{"compound": "monoclinic Ga1 In1 O4 Zn1", "space_group": "P2/m", "system": "nitrogen atom occupying an oxygen lattice site paired with a zinc vacancy (NO–VZn), cation-ordered structure, O site coordinated by 2 Ga + 2 Zn (mean distance 1.99 Å), total magnetic moment 2 μB for q = +1 and 1 μB for q = 0", "method": "DD-r2SCAN + one-dimensional multiphonon theory with HSE06 coupling", "remark": "one charge is never the lowest (negative U); other routes probably dominate; such values missed their lab check badly, and real capture can be far faster", "direct multiphonon-emission cross section for conduction-band electron capture at 300 K, q = +1 [cm²]": 2e-16}
{"compound": "SiFI adsorbed on the (110) facet of Mo5Si3 with Si as the terminating layer", "method": "optB88-vdW//rev-vdW-DF2", "remark": "the same calculation in rev-vdW-DF2 missed its lab check", "formation energy relative to HF(g), SiH4(g), HI(g) and H2(g) [eV]": -3.11}
{"compound": "the reaction SiI2N(C(CH3)(NCH3))(CH3)* → SiIN(C(CH3)(NCH3))(CH3)* + I* on Co/Si-terminated CoSi2(110)", "method": "rev-vdW-DF2", "stretched Si-I bond length in the TS geometry (bond breaking) [Å]": 3.40, "imaginary frequency of the transition state (magnitude, rigid slab) [cm⁻¹]": 28, "net Bader charge of the adsorbate at the transition state [e]": -0.41, "zero-point energy correction to the forward activation energy [eV]": -0.01}
{"compound": "amorphous oxide with a metal composition of In:Ga:Zn = 3:2:1", "system": "O atom (bonded to 1 In and 2 Ga; 2.12 Å from the defect) at an O vacancy (charge 0; the missing O was bonded to 1 In, 1 Ga and 2 Zn; nearest metals Ga at 1.7 Å, Zn at 2.0 Å, In at 2.4 Å, Zn at 2.5 Å and Ga at 3.2 Å)", "method": "r2SCAN meta-GGA", "remark": "not checked against measurements; a learned potential made the glass; with the core hole its sign may differ", "initial-state oxygen 1s core-electron binding energy minus its mean value in the film without defects [eV]": -0.02, "initial-state contribution to the O 1s binding energy shift, referenced to the same atom with no defect present [eV]": -0.12}
{"compound": "a-GaZnO (Ga:Zn = 5:1)", "system": "O atom (bonded to 2 Ga and 1 Zn at 1.83 to 1.99 Å), pristine, quenched model 6", "method": "HSE06 on r2SCAN geometries", "remark": "such values missed their lab check; a learned potential made the glass", "¹⁷O quadrupole coupling constant (C_Q) [MHz]": 5.09}
{"compound": "bare (111)-oriented Ir", "system": "band of the C-H stretch of CH3 bonded to N (the higher in wavenumber of 2 such; 4 modes per cell) at the reacting site after the step Hf(NMe2)4 → Hf(NMe2)3* + NMe2*, 1.0 nm² surface cell", "method": "rev-vdW-DF2", "remark": "the product may have lower forms", "average length of the stretching bonds [Å]": 1.108}
{"compound": "interstitial H in amorphous In-Ga-Sn-O with an In:Ga:Sn atomic ratio of 1:1:1", "system": "defect charge -1, H bridging two In at 1.77 and 2.10 Å, H to nearest O 2.25 Å", "method": "r2SCAN meta-GGA", "remark": "a learned potential made the glass; this method's wavenumbers just missed their lab check", "highest harmonic vibrational frequency of H [cm⁻¹]": 1649, "H Bader charge [e]": -0.41}
{"compound": "HfN", "space_group": "Fm-3m", "system": "free-standing 1.69 nm thick (111) film, 13 atomic layers, both faces Hf-terminated, 300 K, current along [1-21]", "method": "PBEsol on rescaled r2SCAN geometries", "remark": "not checked against measurements; functionals differ widely on its moments", "ballistic conductance per unit width at E − EF = -0.2 eV [G₀/nm]": 16.0, "ballistic conductance per unit width at E − EF = -0.1 eV [G₀/nm]": 17.2, "ballistic conductance per unit width at E − EF = +0.1 eV [G₀/nm]": 18.6, "ballistic conductance per unit width at E − EF = +0.2 eV [G₀/nm]": 16.5}
{"compound": "interstitial F beneath the mixed Si/Ti-terminated (131) surface of C54 TiSi2", "system": "axes a < b < c, the most weakly bound atom of an adsorbed layer of 9.5 F atoms/nm² (7 per cell), with the others left on the surface, most stable site 2.15 to 4.3 Å deep", "method": "RPBE on rescaled rev-vdW-DF2 geometries", "remark": "the same calculation in rev-vdW-DF2 missed its lab check on pure metals; metastable, as a structure with a displaced host atom lies lower; reference state: metastable, as a structure with a displaced host atom lies lower", "ΔE relative to on-surface F [eV]": 3.45}
{"compound": "cubic N1 W1", "space_group": "Pm-3m", "system": "bound S–vacancy pair, with the vacancy on the N site,", "method": "r2SCAN+rVV10 on rescaled r2SCAN geometries", "remark": "not checked against measurements; the lowest interstitial has a host atom off its site, which may take a high barrier to reach; in the undisturbed crystal it would dissolve less, bind to vacancies more strongly and perhaps move faster", "log₁₀ cv for 50% S trapping at 100 °C (cv in vacancies per host atom)": -45.1, "log₁₀ cv for 50% S trapping at 400 °C (cv in vacancies per host atom)": -24.9, "log₁₀ cv for 50% S trapping at 800 °C (cv in vacancies per host atom)": -15.5}
{"compound": "adsorbate-free W (110) facet", "system": "surface W atom (bonded to 10 W, and to N of the adsorbate; 0.1 Å above the adsorbate-free surface's top heavy atom; one of 4 alike) beside the adsorbed product of the step Ta(NMe2)5 → Ta(NMe2)4* + NMe2*, coverage 0.88 × 10¹⁴ cm⁻²", "method": "RPBE ΔSCF on r2SCAN+rVV10 geometries", "remark": "its lab check passed, but had no case like this; the product may have lower forms", "W 4f7/2 core-level binding energy (CLBE, Fermi-level reference, aligned to one measured peak) [eV]": 31.28, "W 4f7/2 chemical shift referenced to the substrate's own W 4f7/2 line [eV]": -0.11}
{"compound": "a-InZnO (In:Zn = 5:1)", "system": "O atom (bonded to 2 In and 1 Zn; 1.75 Å from the defect) at interstitial H (charge +1; as a hydroxyl; nearest metals Zn at 2.4 Å, In at 2.6 Å, Zn at 2.7 Å, In at 2.7 Å and In at 2.8 Å)", "method": "HSE06 on r2SCAN geometries", "remark": "such values missed their lab check; a learned potential made the glass", "¹⁷O quadrupole coupling constant (C_Q) [MHz]": -3.66}
{"compound": "monoclinic HfO2", "space_group": "P2_1/c", "system": "fluorine atom occupying an oxygen lattice site paired with a tin atom occupying a hafnium lattice site (FO–SnHf), charge 0, spin 1/2, on the O site with 3 Hf at a mean 2.08 Å, about C1 symmetry, nucleus: O with 2 Hf at 2.01 to 2.10 Å and 1 Sn at 2.05 Å, 2.05 Å from the atom with the most spin", "method": "HSE06 hybrid DFT", "remark": "this charge is never the stable one", "¹⁷O HFC principal value Aii (lowest in magnitude) [MHz]": -60.1, "intermediate-magnitude principal value of the ¹⁷O hyperfine tensor [MHz]": -60.3, "¹⁷O A-tensor eigenvalue of largest magnitude [MHz]": -94.5, "core spin-polarisation contribution to A_iso(¹⁷O) [MHz]": 8.45}
{"compound": "rutile GeO2", "space_group": "P42/mnm", "system": "Cr migration by the interstitial mechanism, path: the lowest for long-range travel along one line, charge +3", "method": "r2SCAN meta-GGA", "remark": "a rival form or path lies close; the supercell may bias an open shell's anisotropy; not checked against measurements", "migration energy Em at ΔV/V0 = -1.5% (hydrostatic) [eV]": 1.750, "migration energy Em at ΔV/V0 = +1.5% (hydrostatic) [eV]": 1.717, "hopping barrier for (001) biaxial strain of -2% [eV]": 1.543, "hopping barrier for (001) biaxial strain of +2% [eV]": 1.997, "migration energy at -1% strain under uniaxial stress along [100], most favorable orientation [eV]": 1.678, "migration energy at +1% strain under uniaxial stress along [100], most favorable orientation [eV]": 1.742}
{"compound": "Mn_3 cluster on monolayer MoTe2", "system": "lowest-energy structure lying parallel to the surface", "method": "r2SCAN+rVV10", "remark": "its magnetic state differs between methods", "shortest Mn-Mn distance in the cluster [Å]": 2.81, "d_min(Te_surf) [Å]": 2.80, "sum of the Bader charges of the cluster atoms [e]": 0.95, "sum of the Hirshfeld spin moments of the cluster atoms [μ_B]": 14.1, "cluster–support adhesion energy, E_adh (gas-phase cluster fixed in the adsorbed geometry as reference, positive for binding) [eV]": 2.29}
{"compound": "NiSi(010) (clean surface, Pnma indexing, b = shortest axis)", "system": "Cl atom (bonded to Ta, and to Ni of the surface; Cl-Ta 2.44 Å, Cl-surface Ni 2.31 Å) of intact adsorbed TaCl5, coverage 0.89 × 10¹⁴ cm⁻²", "method": "PBEsol ΔSCF on r2SCAN+rVV10 geometries", "remark": "not checked against measurements; the thin slab distorts; the surface is metastable, as it has a lower form; at best metastable, as a reacted form is lower", "ΔEB(Cl 2p3/2) + Φ(adsorbate-free surface), relative to the average over 5 Cl bonded to Ta in gaseous TaCl5 [eV]": -2.38}
{"compound": "overall reaction 5 Ti(CH3)Cl3(g) + 18 SiH4(g) → Ti5Si3(s) + 15 SiH3Cl(g) + 11 H2(g) + 5 CH4(g)", "method": "CCSD(T) with measured sublimation enthalpies and rev-vdW-DF2's formation energy of the solid", "heat of reaction at 298 K (ΔH) [eV]": -5.40}
{"compound": "gaseous OsO", "system": "name: osmium monoxide", "method": "PBE0-D3(BJ)//ωB97X-D3(BJ)", "remark": "not checked against measurements; a ground state's spin is unsure; lacks the spin-orbit correction; this method's vertical and adiabatic electronic energies are in an impossible order, so at least one is poor", "adiabatic electron affinity EA_ad [eV]": 2.04}
{"compound": "reaction Me-amd* → CH3NC(CH3)NCH2* + H* on Ru(10-15) precovered with 3.0 O per nm²", "system": "1.35 nm² cell, Me-amd: N,N'-dimethylacetamidinate", "method": "rev-vdW-DF2", "stretched C-H bond length in the TS geometry (bond breaking) [Å]": 1.51, "imaginary frequency of the transition state (magnitude, rigid slab) [cm⁻¹]": 973, "net Bader charge of the adsorbate at the transition state [e]": -0.34, "zero-point energy correction to the forward activation energy [eV]": -0.17}
{"compound": "amorphous form of In2O3", "system": "O atom (bonded to 4 In; 2.73 Å from the defect) at an O vacancy holding two H (charge 0; as two H on metals; the missing O was bonded to 4 In; nearest metals In at 2.0 Å, In at 2.2 Å, In at 2.3 Å, In at 2.4 Å and In at 3.3 Å)", "method": "r2SCAN meta-GGA", "remark": "not checked against measurements; a learned potential made the glass; with the core hole its sign may differ", "initial-state oxygen 1s core-electron binding energy minus its mean value in the film without defects [eV]": -0.07, "initial-state contribution to the O 1s binding energy shift, referenced to the same atom with no defect present [eV]": -0.10}
{"compound": "rutile GeO2:Zr (P42/mnm) with Zr_Ge on 4.17% of Ge sites, 1.5×10²¹ cm⁻³", "system": "periodic dopants in charge state q = 0, undoped lattice parameters from r2SCAN, w/o SOC", "method": "r2SCAN meta-GGA", "remark": "not checked against measurements", "EV(doped) − EV(undoped) with the host cores aligned [eV]": -0.009, "valence-band-edge spectral weight after doping [%]": 99, "Zr character of the VBM [%]": 0.1, "dopant-induced CB edge shift (host-core reference) [eV]": 0.229, "fraction of spectral weight preserved at the conduction band edge [%]": 92, "percentage contribution of zirconium to the conduction band minimum (CBM) [%]": 0.4}
{"compound": "bare Ag(111)", "system": "ordered monolayer of the sulfonic acid C8H18O3S (R-SO3H → RSO3* + ½ H2, R = octyl), 3.47 molecules per nm², 1 per cell", "method": "BEEF-vdW on rev-vdW-DF2 geometries", "remark": "this kind of calculation missed its lab check; such changes were mostly too negative", "Φ_coated − Φ_uncoated [eV]": -0.62}
{"compound": "reaction Mo(CH2CHCH2)Cp(CO)2* + O* → Mo(CH2CHCH)Cp(CO)2* + OH* on Mo(110) precovered with 4.6 O per nm²", "system": "supercell area of 1.75 nm²", "method": "RPBE//rev-vdW-DF2", "E_act vs. separately adsorbed reactants [eV]": 1.65}
{"compound": "a-InGaO (In:Ga = 1:2)", "system": "In atom (bonded to 6 O and 1 H; to 6 O without the defect; 2.11 Å from the defect) at an O vacancy with one H 2.3 Å away (charge -1; as H on metal; the missing O was bonded to 1 In and 3 Ga; the metals nearest to the vacant site are Ga at 1.6 Å, Ga at 1.7 Å, Ga at 2.3 Å, In at 2.7 Å and Ga at 3.3 Å)", "method": "r2SCAN meta-GGA", "remark": "not checked against measurements; a learned potential made the glass; metals trap two of the electrons, and in HSE06 such forms are almost never as stable as charge +1; without the cell's charged background, about 0.2 eV higher per unit of positive charge; with the core hole its sign may differ", "initial-state indium 1s core-electron binding energy minus its mean value in the film without defects [eV]": -0.28, "initial-state contribution to the In 1s binding energy shift, referenced to the same atom with no defect present [eV]": 0.11}
{"compound": "tetragonal N3 Nb4", "space_group": "I4/mmm", "system": "nickel atom occupying a nitrogen lattice site (NiN), lowest-energy inequivalent site", "method": "r2SCAN meta-GGA", "remark": "not checked against measurements", "solution energy of Ni relative to bulk Ni and N2 [eV]": 5.01}
{"compound": "amorphous Zn2SiO4 network", "system": "reaction Si-O + CH3OH → Si-OCH3 + H-O of one molecule with one Si-O bond, product, typical Si–O bond of 1.62 Å, attacked Si: 4 O, leaving O: 1 Si, 2 Zn at 120°, 141° to the bond", "method": "r2SCAN+rVV10", "remark": "a learned potential made the glass; other bonds change too", "interatomic distance from the attacked Si center to the leaving-group O [Å]": 3.32, "Si(attacked)–O(molecule) distance [Å]": 1.68, "separation between the incoming molecule's O and the transferred H [Å]": 1.73, "r(leaving O···transferred H) [Å]": 0.97}
{"compound": "gaseous V(SMe)4", "system": "name: tetrakis(methanethiolato)vanadium", "method": "ωB97M-V//ωB97X-D3(BJ)", "remark": "not checked against measurements; the double hybrid and the other functionals disagree", "vertical ionisation energy (VIE) [eV]": 8.03, "AIE [eV]": 7.60}
{"compound": "cubic C1 Zr1", "space_group": "Fm-3m", "system": "Cr dissolved, Δμi ≤ 0 and vacancy E_f ≥ 0 as the only bounds on the rich limits, no limits from other compounds", "method": "r2SCAN meta-GGA", "remark": "this method missed its lab check; this route is in doubt", "Zr-rich equilibrium activation enthalpy of diffusion via V_Zr, with its most stable site as the zero of energy [eV]": 10.97, "equilibrium activation energy for diffusion by the Zr vacancy mechanism, relative to its most stable site (C-rich limit) [eV]": 9.83}
{"compound": "isolated slab of 6 cation layers cleaved from bulk rutile SnO2 (P42/mnm) along the (110) plane", "system": "2 × 1 lateral supercell, no passivation, Al_Sn ×2 and V_O ×1 per 43 Å² cell, dopants in the outermost cation plane", "method": "r2SCAN on r2SCAN+rVV10 geometries", "remark": "not checked against measurements", "solution energy (taking up corundum and giving off rutile SnO2) [eV per Al]": 0.770, "vacuum-level step change ΔΔE_vac (doped minus undoped, dopant side minus opposite side) [eV]": 0.05}
{"compound": "the reaction AlI3* → AlI2* + I* on Al-terminated Al3Ta(110) precovered with 3.6 N(CH3)2 per nm²", "system": "1.4 nm² cell", "method": "harmonic transition-state theory on rev-vdW-DF2", "remark": "this method missed its lab check on clean surfaces' barriers; the layer rearranges into a higher form than its reference, and a lower one may exist; it may split as it lands; no saddle, and the path may rise further; may be too fast, as any rise to the separated fragments isn't counted", "log₁₀ of the forward rate constant kf (s⁻¹) at 200 °C": 2.9, "log₁₀ of the forward rate constant kf (s⁻¹) at 300 °C": 4.5, "log₁₀ of the forward rate constant kf (s⁻¹) at 400 °C": 5.7}
{"compound": "a C vacancy with added 2 H near the interface of nitrided SiO2 on the polar faces of 4H-SiC", "system": "3.8 Å into the 4H-SiC from interface 1, the Si face, (0001), of 4H-SiC against nitrided SiO2", "method": "HISS", "remark": "one site in one model; the same calculation in HSE06 missed its lab check", "defect level (+2/+1) above EV of 4H-SiC [eV]": 1.81, "defect level (+1/0) above EV of 4H-SiC [eV]": 1.91, "defect level (0/-2) above EV of 4H-SiC [eV]": 3.45}
{"compound": "amorphous oxide with a metal composition of In:Ga:Zn = 1:1:2", "system": "Ga atom (bonded to 4 O; 3.07 Å from the defect) at an O vacancy (charge +2; the missing O was bonded to 1 In and 2 Zn; nearest metals Zn at 2.0 Å, Zn at 2.4 Å, In at 2.7 Å, Ga at 3.1 Å and Ga at 3.5 Å)", "method": "LAK on r2SCAN geometries", "remark": "such values missed their lab check; a learned potential made the glass", "nuclear quadrupole coupling constant C_Q of ⁷¹Ga [MHz]": 32.3}